DFT results

With DD-PBE0 on HSE06 geometries, we obtain for a Pd dopant on a Si site in zinc blende SiGe (space group F-43m) (an ordered alloy, charge -1, spin 1/2, about C1 symmetry, nucleus: Ge with 3 Si at 2.36 to 2.40 Å and 1 Pd at 2.39 Å, 2.39 Å from the atom with the most spin) (remark: not the lowest state that a search found; the ground state is unsure; sensitive to the k-mesh; rough, as it's sensitive to the k-mesh; the isotropic part lacks core polarization) an a_iso(⁷³Ge) of -23.3 MHz and a ⁷³Ge anisotropic hf coupling A_aniso (A∥ = A_iso + 2A_aniso) of -4.29 MHz.

With DD-PBE0 on HSE06 geometries, we obtain for interstitial Cr in diamond-cubic Ge (space group Fd-3m) (at the measured lattice, charge +1, spin 5/2, about Td symmetry, nucleus: Ge with 4 Ge at 2.45 Å, 4.71 Å from the atom with the most spin, mean of 12 alike) (remark: the isotropic part lacks core polarization) an a_iso(⁷³Ge) of -1.75 MHz and a ⁷³Ge anisotropic hf coupling A_aniso (A∥ = A_iso + 2A_aniso) of -0.06 MHz.